DFT results

r2SCAN run on O vacancy in the vicinity of the a-SiO2/a-Al2O3 interface, 1.2 Å into the amorphous Al2O3 from interface 1 (remark: one site in one model; shallow levels aren't counted; a nearby site is lower; a lower state of another sort isn't counted; includes a wider rearrangement of the stack; a lower structure may be missing) finished: stable charge state at the a-Al2O3 VBM = 2 e, q(EF = E_CBM), a-Al2O3 = 0.00 e